At the r2SCAN+rVV10//rev-vdW-DF2 level, the formation of Ir(CO)3* and CH2CHCH2* from Ir(CH2CHCH2)(CO)3* on the (111) facet of Ir already carrying 3.1 CH2CHCH2* per nm² (slab cell with a surface area of 1.61 nm²) (remark: the same calculation in rev-vdW-DF2 missed its lab check on clean surfaces' barriers; the barrier may be far too high, as the path may not begin at the reactant's lowest pose; the clean surface was searched harder than the layer) shows a transition-state destabilization relative to the clean surface, both energies referenced to the gas (positive = less stable) of 1.13 eV.
According to r2SCAN on HSE06 geometries, C on O's site next to Ti on Zr's site in monoclinic ZrO2 in P21/c (charge +1, spin 1/2, on the O site with 3 Zr at a mean 2.09 Å, about C1 symmetry, nucleus: O with 2 Zr at 2.01 to 2.03 Å and 1 Ti at 2.28 Å, 2.61 Å from the atom with the most spin) (remark: this charge is never the stable one) has an e²qQ/h for ¹⁷O of -0.46 MHz and a Voronoi spin population of the atom of 0.037 electrons.
At the HSE06//r2SCAN+rVV10 level, the reaction 1/2 Cl2(g) → Cl(surface) on Si0.5Ge0.5(100) with the buckled-dimer p(2×2) reconstruction, originally bare, with an adsorbed Cl density of 8.2 atoms nm⁻² (1.23 nm² slab cell) (remark: r2SCAN+rVV10 missed its lab check on metals; a rebuilt layer, which a real surface needn't reach; one random arrangement of the alloy) shows a mean reaction energy between zero coverage and this coverage of -2.11 eV and a mean energy change of the reaction on going from 6.5 nm⁻² to this coverage of -1.23 eV.
At the HSE06 on r2SCAN+rVV10 geometries level, P-substituted 2H-MoS2 (P63/mmc, 1.56% of S replaced, N_P = 5.8×10²⁰ cm⁻³) (ordered uncharged dopants in a bulk layered crystal, r2SCAN+rVV10-optimized lattice of the undoped material, spin-orbit effects ignored) (remark: not checked against measurements) shows a Fermi velocity relative to that of the undoped band, corrected for supercell zone folding of 0.98, a band-unfolding weight on the Fermi surface of 78 %, a P band character at E_F of 5.9 % and a site-projected band weight at the Fermi surface (replaced atom, before doping) of 0.5 %.
At the HSE06 level, the vacancy–Te complex (VAl–TeAs) in cubic AlAs (most stable geometry for each charge state) (remark: the spin is unsure; not checked against measurements) shows a hydrostatic strain-induced shift in formation energy for charge state q = 0 at ΔV/V = -1.5% of 6 meV, a hydrostatic strain-induced shift in formation energy for charge state q = 0 at ΔV/V = +1.5% of -24 meV, an E_f(ε) − E_f(0) for charge state q = 0, biaxial strain ε = +2% in the (001) plane, most favorable orientation of -105 meV, a formation energy at -1% strain under [110] uniaxial stress relative to the unstrained crystal, charge state 0, energetically most favourable orientation of -16 meV and a formation energy at +1% strain under [110] uniaxial stress relative to the unstrained crystal, charge state 0, energetically most favourable orientation of -36 meV.
At the LAK on r2SCAN geometries level, a Ga atom (bonded to 4 O; to 5 O without the defect; 2.03 Å from the defect) at an O vacancy (charge 0; the missing O was bonded to 1 In, 2 Ga and 1 Zn; nearest metals In at 1.6 Å, Ga at 2.0 Å, Zn at 2.1 Å, Ga at 2.2 Å and Zn at 3.6 Å) in amorphous mixed oxide of indium, gallium and zinc in the atomic proportions 1:3:2 (remark: such values missed their lab check; a learned potential made the glass) shows a quadrupole interaction constant C_Q of the ⁷¹Ga nucleus of -14.9 MHz.
At the rev-vdW-DF2 level, the surface reaction (CH3)3CNH2_ads → CH3C(CH2)(CH3)NH2_ads + H_ads on Ru(0001) with 2.9 × 10¹⁴ cm⁻² of preadsorbed CH2CHCH2 (slab cell with a surface area of 1.02 nm²) shows a r(C···H) of the scissile bond in the transition structure of 1.52 Å, an abs(ν_imag) at the TS, rigid slab of 970 cm^-1, a Q_ads^TS (Bader, net) of -0.10 e and a ZPE correction to E_a,fwd of -0.14 eV.
At the r2SCAN+rVV10 level, the band of the bend of CH bonded to two C and Co (mixed with the C-C stretch of CH bonded to two C and Co; the 4th highest in wavenumber of 6 such; 2 modes per cell) at the reacting site after the step CoCp(CO)2 → Co(C5H5)(CO)* + CO* on bare Mo(110) (1.1 nm² cell) (remark: such values missed their lab check in r2SCAN+rVV10; the product may have lower forms) shows a harmonic wavenumber of the lowest mode in the band of 1001 cm^-1 and a highest harmonic normal-mode frequency within the band of 1012 cm^-1.
At the DD-PBE0 on HSE06 geometries level, the O–Ge complex (ON–GeAl) in wurtzite AlN (charge -1, spin 1/2, about C1 symmetry, nucleus: N with 4 Al at 1.88 to 1.90 Å, 3.47 Å from the atom with the most spin) (remark: this charge is never the stable one) shows a ¹⁴N Fermi contact hyperfine constant of 17.7 MHz, a dipolar hyperfine coupling T of ¹⁴N (A∥ = A_iso + 2T) of 1.47 MHz, an e²Qq/h (¹⁴N) of 0.16 MHz and a Voronoi spin population of the atom of 0.038 electrons.
At the ωB97X-D3(BJ) level, the reaction of Ni(dmap)2 with CH3 in the gas phase to form Ni(CH3N(CH3)CH2C(CH3)O)(dmap) + CH4 (dmap: 1-dimethylamino-2-propoxide) shows an activation entropy at 298 K and 1 bar relative to the separated reactants on the doublet surface of -129.8 J/(mol K) and a change in zero-point energy on going from the free reactants to the doublet transition state of -2.4 kJ mol⁻¹.
According to r2SCAN-D4/SMD//B3LYP-D4, Si-Ge bond breaking by HF2⁻(aq) in SiGe modeled as a SiH2(GeH3)-GeH3 cluster (explicit solvation by 4 further H2O, 1 mol dm⁻³ etchant, by an associative mechanism) (remark: this method missed its lab check) has a ΔG of the reactant complex vs. separated reactants (25 °C) of 28.8 kJ mol⁻¹, a Gibbs activation energy ΔG‡ of TS1 measured from the separate reactants (2 H transfers with formation of the Si-F bond, 25 °C) of 63.2 kJ mol⁻¹, a Gibbs free energy of the first intermediate (adduct) relative to the separated reactants at 25 °C of 47.7 kJ mol⁻¹, a free energy of intermediate 2, with the bond cleaved and a new group on the centre, relative to the isolated reactants at 25 °C of 78.5 kJ mol⁻¹, a G_rel of TS3 (forming Si···F bond, 2 H transfers, zero at separated reactants, 25 °C) of 82.7 kJ mol⁻¹ and a ΔG(INT3) vs. separated reactants (bond broken, new group on the center, 25 °C) of 64.5 kJ mol⁻¹.
According to ωB97M-V//r2SCAN+rVV10, the reaction P2(g) → P2* (adsorption of a growth species) on bare GaAs(110) surface (in-plane supercell area 1.35 nm²) (remark: not checked against measurements) has an adsorption energy E_ads (negative if bound) of -0.62 eV.